{"compound": "zinc blende SiC", "system": "point defect W(Si), 3C polytype, charge 0, spin 1, about Td symmetry, nucleus: C with 3 Si at 1.87 Å and 1 W at 2.03 Å, 2.03 Å from the atom with the most spin, mean of 4 alike", "method": "r2SCAN on HSE06 geometries", "remark": "in a test radical the isotropic part was over 25% off the all-electron value", "isotropic ¹³C hyperfine coupling a [MHz]": -9.99, "axial ¹³C hyperfine coupling b (A∥ = a + 2b) [MHz]": -0.09}
{"compound": "cubic diamond (C)", "system": "(As(C) + C(i)) complex, charge 0, spin 1/2, about Cs symmetry, nucleus: C with 3 C at 1.33 to 1.45 Å and 1 As at 2.01 Å, part of the defect, 1.33 Å from the atom with the most spin", "method": "HSE06", "remark": "its atoms moved far from the named sites", "isotropic ¹³C hyperfine coupling a [MHz]": -26.2, "axial ¹³C hyperfine coupling b (A∥ = a + 2b) [MHz]": -2.15, "net spin on the atom (in its Voronoi cell) [electrons]": 0.001, "net s spin on the atom (in its PAW sphere) [electrons]": -0.004, "net p spin on the atom (in its PAW sphere) [electrons]": -0.014}
{"compound": "β-Ga2O3", "space_group": "C2/m", "system": "(Be(Ga) + C(O)) complex, charge 0, spin 1/2, on the Ga site with 4 O at a mean 1.84 Å and the O site with 3 Ga at a mean 1.87 Å, about C1 symmetry, nucleus: C with 1 O at 1.47 Å and 2 Ga at 1.96 to 1.99 Å, part of the defect and with the most spin", "method": "r2SCAN on HSE06 geometries", "remark": "this charge is never the stable one; in a test radical the isotropic part was over 25% off the all-electron value", "isotropic ¹³C hyperfine coupling a [MHz]": 185, "axial ¹³C hyperfine coupling b (A∥ = a + 2b) [MHz]": 72.9}
{"compound": "α-Al2O3", "system": "(C(Al) + Zr(Al)) complex, charge +1, spin 1/2, about C3 symmetry, nucleus: C with 3 O at 1.39 Å, part of the defect and with the most spin", "method": "HSE06", "remark": "this charge is never the stable one", "isotropic ¹³C hyperfine coupling a [MHz]": 494, "axial ¹³C hyperfine coupling b (A∥ = a + 2b) [MHz]": 75.7, "net spin on the atom (in its Voronoi cell) [electrons]": 0.674, "net s spin on the atom (in its PAW sphere) [electrons]": 0.076, "net p spin on the atom (in its PAW sphere) [electrons]": 0.377}
{"compound": "monoclinic ZrO2", "space_group": "P2_1/c", "system": "(C(O) + Ta(Zr)) complex, charge 0, spin 1/2, on the O site with 4 Zr at a mean 2.21 Å, about C1 symmetry, nucleus: C with 1 Ta at 2.04 Å and 3 Zr at 2.25 to 2.35 Å, part of the defect and with the most spin", "method": "PBEsol on HSE06 geometries", "remark": "this charge is never the stable one", "isotropic ¹³C hyperfine coupling a [MHz]": 31.9, "axial ¹³C hyperfine coupling b (A∥ = a + 2b) [MHz]": 51.7, "net spin on the atom (in its Voronoi cell) [electrons]": 0.628}